Simulation summary

1. SnAuBa (P$\bar{6}$m2, #187): OFR2 atomic volume 30.3 Å³/atom
2. PbZn$_{2}$GeP$_{4}$ (I$\bar{4}$, #82): r2SCAN atomic volume 21.8 Å³/atom
3. Zn$_{2}$YGe (Amm2, #38): PBEsol atomic volume 18.1 Å³/atom
4. ordered CdSnSe$_{0.5}$Te$_{1.5}$ (R3m, #160): PBEsol atomic volume 27.7 Å³/atom